Calculated properties

We ran ωB97M-V/SMD//B3LYP-D4 on the second transition state of water-phase Si-N scission in the silicon nitride model Si(NHSiH3)F2-NHSiH3 by an OH⁻/N(CH3)4⁺ etchant (3 further explicit waters, etchant at 1 mol/L, its parts already together, associative path; at this point: H transfer) and found that its Wiberg bond index (WBI) for the Si-N bond to the departing group is 0.51, its IAO partial charge of the central Si is 1.87 e and its IAO partial charge of the leaving nitrogen atom is -1.03 e. When the fifth transition state in the aqueous cleavage of the Si-N bond of SiF3-NHSiH3 (a cluster model of silicon nitride) by H3PO4 (6 further explicit waters, etchant at 1 mol/L, associative path; at this point: Si-N breaks) is calculated with ωB97M-V/SMD//B3LYP-D4, the Wiberg bond index (WBI) for the Si-N bond to the departing group is 0.05, the IAO partial charge of the central Si is 1.99 e and the IAO partial charge of the leaving nitrogen atom is -1.02 e. When the first intermediate in the aqueous cleavage of the Si-N bond of SiF2-NH in the ring SiF2NH(SiH2NH)3 (a cluster model of silicon nitride) by H3PO4 (3 further explicit waters, etchant at 1 mol/L, associative path; at this point: adduct) is calculated with ωB97M-V/SMD//B3LYP-D4, the Wiberg bond index (WBI) for the Si-N bond to the departing group is 0.81, the IAO partial charge of the central Si is 1.90 e, the IAO partial charge of the leaving nitrogen atom is -1.18 e and the new-bond Si–O Wiberg index is 0.50. When the second transition structure in the reaction where H3PO4 cleaves the Si–N bond of Si(NH2)3–NH2 (a molecular model of silicon nitride) in water (6 further explicit waters, etchant at 1 mol/L, associative path; at this point: Si-N breaks) is calculated with ωB97M-V/SMD//B3LYP-D4, the Wiberg bond index (WBI) for the Si-N bond to the departing group is 0.07, the IAO partial charge of the central Si is 1.82 e and the IAO partial charge of the leaving nitrogen atom is -0.87 e. When the third transition state in the aqueous cleavage of the Si-N bond of SiF3-N(SiH3)2 (a cluster model of silicon nitride) by water (2 further explicit waters, in pure water, associative path; at this point: Si-O breaks and H transfer) is calculated with ωB97M-V/SMD//B3LYP-D4, the Wiberg bond index (WBI) for the Si-N bond to the departing group is 0.70, the IAO partial charge of the central Si is 1.96 e and the IAO partial charge of the leaving nitrogen atom is -1.35 e. When the first intermediate in the aqueous cleavage of the Si-N bond of Si(OSiH3)2(NH2)-NHSiH3 (a cluster model of silicon oxynitride) by F⁻ with NH4⁺ (3 further explicit waters, etchant at 1 mol/L, its parts already together, associative path; at this point: adduct) is calculated with ωB97M-V/SMD//B3LYP-D4, the Wiberg bond index (WBI) for the Si-N bond to the departing group is 0.75, the IAO partial charge of the central Si is 1.80 e, the IAO partial charge of the leaving nitrogen atom is -1.18 e and the new-bond Si–F Wiberg index is 0.41. When the first transition state in the aqueous cleavage of the Si-N bond of Si(OSiH3)(NH2)2-NHSiH3 (a cluster model of silicon oxynitride) by F⁻ with NH4⁺ (3 further explicit waters, etchant at 1 mol/L, its parts already together, associative path; at this point: Si-F forms) is calculated with ωB97M-V/SMD//B3LYP-D4, the Wiberg bond index (WBI) for the Si-N bond to the departing group is 0.76, the IAO partial charge of the central Si is 1.78 e, the IAO partial charge of the leaving nitrogen atom is -1.19 e and the Wiberg bond order of the Si–F bond being formed is 0.14. We ran ωB97M-V/SMD//B3LYP-D4 on the intermediate in the aqueous cleavage of the Si-N bond of SiCl(OH)2-NHSiH3 (a cluster model of nitride with leftover Cl) by HF2⁻ (3 further explicit waters, etchant at 1 mol/L, associative path; at this point: adduct) and found that its Wiberg bond index (WBI) for the Si-N bond to the departing group is 0.46, its IAO partial charge of the central Si is 1.80 e, its IAO partial charge of the leaving nitrogen atom is -0.96 e and its new-bond Si–F Wiberg index is 0.58. When TS-4 in the aqueous HF2⁻ etching of silicon nitride, modelled as Si-N bond cleavage in the SiF3-NHSiH3 cluster (4 further explicit waters, etchant at 1 mol/L, associative path; at this point: Si-N breaks and H transfer) is calculated with ωB97M-V/SMD//B3LYP-D4, the Wiberg bond index (WBI) for the Si-N bond to the departing group is 0.04, the IAO partial charge of the central Si is 2.04 e and the IAO partial charge of the leaving nitrogen atom is -1.02 e. When the third transition state in the aqueous cleavage of the Si-N bond of SiF3-NHSi(OH)3 (a cluster model of silicon nitride) by water (3 further explicit waters, in pure water, associative path; at this point: H transfer) is calculated with ωB97M-V/SMD//B3LYP-D4, the Wiberg bond index (WBI) for the Si-N bond to the departing group is 0.61, the IAO partial charge of the central Si is 1.99 e and the IAO partial charge of the leaving nitrogen atom is -1.11 e. When the first intermediate in the aqueous cleavage of the Si-N bond of Si(OSiH3)3-NHSiH3 (a cluster model of silicon oxynitride) by F⁻ with NH4⁺ (3 further explicit waters, etchant at 1 mol/L, its parts already together, associative path; at this point: adduct) is calculated with ωB97M-V/SMD//B3LYP-D4, the Wiberg bond index (WBI) for the Si-N bond to the departing group is 0.73, the IAO partial charge of the central Si is 1.84 e, the IAO partial charge of the leaving nitrogen atom is -1.16 e and the new-bond Si–F Wiberg index is 0.42. When the first intermediate in the aqueous cleavage of the Si-N bond of Si(NH2)2(OH)-NH2 (a cluster model of silicon nitride) by HF with HCl (3 further explicit waters, etchant at 1 mol/L, its parts already together, associative path; at this point: adduct) is calculated with ωB97M-V/SMD//B3LYP-D4, the Wiberg bond index (WBI) for the Si-N bond to the departing group is 0.45, the IAO partial charge of the central Si is 1.79 e and the IAO partial charge of the leaving nitrogen atom is -0.77 e. When the fourth intermediate in the aqueous cleavage of the Si-N bond of Si(NHSiH3)2(NH2)-NHSiH3 (a cluster model of silicon nitride) by HF2⁻ (3 further explicit waters, etchant at 1 mol/L, associative path; at this point: adduct) is calculated with ωB97M-V/SMD//B3LYP-D4, the Wiberg bond index (WBI) for the Si-N bond to the departing group is 0.41, the IAO partial charge of the central Si is 1.74 e, the IAO partial charge of the leaving nitrogen atom is -0.95 e and the new-bond Si–F Wiberg index is 0.45. We ran ωB97M-V/SMD//B3LYP-D4 on the fourth intermediate in the aqueous cleavage of the Si-N bond of SiF3-NHSi(NH2)3 (a cluster model of silicon nitride) by HF with H3O⁺ (3 further explicit waters, etchant at 1 mol/L, its parts already together, associative path; at this point: adduct) and found that its Wiberg bond index (WBI) for the Si-N bond to the departing group is 0.39, its IAO partial charge of the central Si is 1.97 e, its IAO partial charge of the leaving nitrogen atom is -0.96 e and its new-bond Si–O Wiberg index is 0.52. When the intermediate in the aqueous cleavage of the Si-N bond of Si(OH)3-NHSiH3 (a cluster model of silicon nitride) by water (1 further explicit water, in pure water, associative path; at this point: adduct) is calculated with ωB97M-V/SMD//B3LYP-D4, the Wiberg bond index (WBI) for the Si-N bond to the departing group is 0.38, the IAO partial charge of the central Si is 1.86 e and the IAO partial charge of the leaving nitrogen atom is -0.94 e. We ran ωB97M-V/SMD//B3LYP-D4 on the second transition state in the aqueous cleavage of the Si-N bond of Si(OH)3-NHSi(OH)3 (a cluster model of silicon nitride) by F⁻ with NH4⁺ (3 further explicit waters, etchant at 1 mol/L, its parts already together, associative path; at this point: H transfer) and found that its Wiberg bond index (WBI) for the Si-N bond to the departing group is 0.51, its IAO partial charge of the central Si is 1.88 e and its IAO partial charge of the leaving nitrogen atom is -1.09 e.